{"formula": "beta-quartz SiO2", "experimental value": "SiO2 (phase not stated): band gap 9.0 eV (300 K)", "xc": "DFT (LDA)", "calculated bandgap energy [eV]": 5.86}